Calculated properties

Crystal & Symmetry & observed & Theory & Result \\
\hline
karrooite (Ti$_{2}$MgO$_{5}$) & - & band gap = 3.6 eV (298 K) & HSE & calculated band-gap energy 4.5 eV \\
Mn2(NH3)S2 & P21/m & - & r2SCAN+rVV10 & density ρ 2.82 g/cc; decomposition energy ΔE$_{d}$ (compound minus competing phases) 15 meV/atom; energy of cohesion 3.83 eV/atom \\
Li5CuSbAs & Pmma & - & HSE & calculated E$_{g}$ (direct) 1.43 eV \\
TcO$_{5}$S & #33 & - & r²SCAN & volume 13 A^3/atom \\